compound & symmetry & functional & onset of direct absorption at 1 per μm [eV] & calculated onset above band gap [eV] & onset of direct absorption at 10 per μm [eV] & direct absorption at 589 nm [per μm] & efficiency of an ideal solar cell 0.5 μm thick by direct absorption [%] \\
\hline
trigonal KNiRhBr$_6$ & No. 149 & r2SCAN+U+rVV10 shifted to the HSE06 gap & 3.07 & 0.09 & 3.15 & 0.00 & 3.7 \\